Calculated properties

When the band of the O-H stretch of hydrogen-bonded OH bonded to Si (the 2nd highest in wavenumber of 3 such; one mode per cell) at the reacting site after the step O-H* + SiMe3(NEt2) → O-SiMe2(NEt2)* + CH4 on amorphous SiO₂ with 4.1 OH/nm² (A_cell = 1.5 nm²) is calculated with r2SCAN+rVV10 (remark: such values missed their lab check in r2SCAN+rVV10; one small patch, and a learned potential made the glass; the product may have lower forms; rough for a hydrogen-bonded group), the band position with Morse anharmonic correction is 3116 cm⁻¹.